crystal; space group; system; functional; result
K₂Li₂RhO₄; C2/m; substitutional Se impurity at the O site (Se(O)) (3-fold site), 1 in 16; DFT-r2SCAN; "a-axis lattice constant 11.75 angstrom; length of lattice vector b 3.314 angstrom; c 6.136 angstrom; ⟨d⟩ from the doped site to its 3 NNs 2.366 angstrom; volume change per atom 5.940 %"
wolframite InTaO4; P2/c; Zn substituting for In, 25% Zn; DFT-r2SCAN; "a-axis lattice constant 4.801 angstrom; length of lattice vector b 5.796 angstrom; c 5.138 angstrom; ⟨d⟩ from the doped site to its 6 NNs 2.118 angstrom; volume change per atom -1.483 %"
Rb2Al2Se3S; P1; -; DFT-r2SCAN; "a-axis lattice constant 5.936 angstrom; length of lattice vector b 7.128 angstrom; c 7.129 angstrom; crystallographic density Dx 3.286 g/cm^3; average nearest-neighbor distance 2.631 angstrom; average distance between Al and its 4 nearest neighbours 2.356 angstrom"
U₃As₄; I4̄3d; substitutional Pb impurity at the As site (Pb(As)), 1 in 16; DFT-PBEsol; "a-axis lattice constant 8.410 angstrom; ⟨d⟩ from the doped site to its 9 NNs 3.071 angstrom; volume change per atom 1.577 %"
stannite Cu2ZnGeSe4; I-42m; Ir substituting for Cu, 1 in 8; DFT-r2SCAN; "a-axis lattice constant 5.603 angstrom; c 11.23 angstrom; ⟨d⟩ from the doped site to its 4 NNs 2.403 angstrom; volume change per atom 1.125 %"
Cs₄AuHCl₂; P2/m; substitutional Br impurity at the Cl site (Br(Cl)) (site 1 of 2), 1 in 8; DFT-HSE06; "a-axis lattice constant 8.662 angstrom; length of lattice vector b 4.977 angstrom; c 8.647 angstrom; ⟨d⟩ from the doped site to its 6 NNs 3.686 angstrom; volume change per atom 0.661 %"
LiLuC₂O₆; R3̄; substitutional Ba impurity at the Lu site (Ba(Lu)), 1 in 4; DFT-r2SCAN; "a-axis lattice constant 4.826 angstrom; c 16.35 angstrom; ⟨d⟩ from the doped site to its 6 NNs 2.674 angstrom; volume change per atom 5.887 %"
Nb₃Pd₂; I4/mmm; -; DFT-r2SCAN; "a-axis lattice constant 2.800 angstrom; c 21.09 angstrom"